NbSi15B8P8 in C2, (20-3) surface by r2SCAN meta-GGA (remark: may be polar) → γ$_{surf}$ 1.70 J/m^2
perovskite ThTaN$_3$, (210) slab by r2SCAN+rVV10 (remark: perhaps lowered by a distortion) → γ$_{surf}$ 1.05 J/m^2
orthorhombic Y$_2$Zn$_3$ in Immm, (121) slab by r2SCAN meta-GGA → γ$_{surf}$ 1.16 J/m^2
triclinic Li$_8$NbO$_6$ in P-1, (001) slab by r2SCAN+rVV10 → γ$_{surf}$ 0.56 J/m^2
tetragonal HfTaSe in P4/nmm, (001) slab by optB86b-vdW → γ$_{surf}$ 0.27 J/m^2
tetragonal Be$_2$PbSiP$_4$ in I-4, (103) slab by r2SCAN meta-GGA → γ$_{surf}$ 0.87 J/m^2
orthorhombic Sc$_3$Te in Cmcm, (001) slab by r2SCAN+rVV10 → γ$_{surf}$ 1.23 J/m^2
tetragonal Sr$_3$GeO$_5$ in I4cm, (101) slab by r2SCAN meta-GGA (remark: may be polar) → γ$_{surf}$ 1.15 J/m^2
Ag2GaAlTe4 in I-4, (101) surface, another cut by r2SCAN meta-GGA → γ$_{surf}$ 0.34 J/m^2
orthorhombic La$_2$ZnO$_4$ in Cmce, (100) slab by r2SCAN meta-GGA (remark: may be polar) → γ$_{surf}$ 1.98 J/m^2
Pt17MoO36 in P-3m1, (10-10) surface by r2SCAN+rVV10 → γ$_{surf}$ 1.78 J/m^2
monoclinic In$_2$HfS$_3$ in P2$_1$/m, (10-2) slab by r2SCAN meta-GGA → γ$_{surf}$ 0.11 J/m^2
cubic NiRh$_2$S$_4$ in Fd-3m, (311) slab by r2SCAN meta-GGA → γ$_{surf}$ 1.01 J/m^2
orthorhombic Y$_5$InTe$_4$ in Immm, (010) slab by r2SCAN+rVV10 → γ$_{surf}$ 0.64 J/m^2
Mg7HgZn4O12 in P3m1, (02-21) surface by r2SCAN meta-GGA → γ$_{surf}$ 1.21 J/m^2
hexagonal WC in P-6m2, (10-10) surface by r2SCAN meta-GGA → γ$_{surf}$ 3.96 J/m^2; vs expt.: WC (P-6m2): mean surface energy 2.8 J/m²